Computed values

Q: What does DFT (r2SCAN) give for a (1 1 0)-oriented surface of cubic CdS (F-43m, no. 216) (18.7 Å thick slab, relaxed (1×1) surface cell, cleaved between planes 2.08 Å apart, both surfaces terminated by Cd and S) (remark: may be a surface state)?
A: The depth of the highest filled level below the vacuum level is 6.25 eV.